Simulation summary

- Ge(100)-(2×1):OH,H with one OH and one H per dimer and the OH groups aligned along one side of the row, reaction O-H* + Ti(NMe2)4 → O-Ti(NMe2)3* + HNMe2 (first ligand exchange), A = 1.28 nm² per surface cell: HSE06-D3(BJ)//r2SCAN+rVV10 (remark: r2SCAN+rVV10 missed its lab check on barriers; a lower path may exist) activation barrier relative to the adsorbed state 0.13 eV, saddle-point energy relative to the separated reactants -0.87 eV, E_a,rev (from adsorbed products) 0.63 eV, overall activation energy, largest rise from any state to a later one, with desorption included 0.13 eV
- α-cristobalite SiO2(101) with 4.9 single silanols per nm², reaction O-NbF4* + H2O → O-NbF3(OH)* + HF (co-reactant's ligand exchange; following O-H* + NbF5 → O-NbF4* + HF; the grafted Nb is bonded to one O and one OH of the surface), 1.63 nm² cell: HSE06-D3(BJ)//r2SCAN+rVV10 with a ωB97M-V cluster correction (remark: r2SCAN+rVV10 missed its lab check on barriers) energy barrier relative to the adsorbed reactants 0.89 eV, relative energy of the TS (separated reactants = 0) 0.03 eV, activation barrier for the reverse reaction, starting from the adsorbed products 0.03 eV, overall activation energy (maximum energy increase from any state to any later state, including desorption) 1.29 eV
- β-Si₃N₄(101̄0) surface with 4.5 NH₂ and 4.5 NH groups per nm², etch step (*N)2SiF2 + HF(g) + NH3(g) → (*N)SiF3 + *NH + NH3(g) (HF breaking the Si-N back bond, with NH3 as the proton's relay; once the site has reacted with 1 HF), surface area of 1.32 nm² per cell: rev-vdW-DF2//r2SCAN+rVV10 (remark: r2SCAN+rVV10 missed its lab check on barriers; a higher saddle may lie on the way; a lower path may exist; the saddle covers only part of the step) activation barrier relative to the adsorbed state 1.28 eV
- H-covered Si(110) with one adatom bound to each topmost Si, etch step (*Si)SiF3 → *SiF + SiF2(g) (SiF2 leaving; once the site has reacted with 2 HF), simulation cell of 1.25 nm²: RPBE//r2SCAN+rVV10 (remark: r2SCAN+rVV10 missed its lab check on barriers; a lower path may exist) activation energy 1.51 eV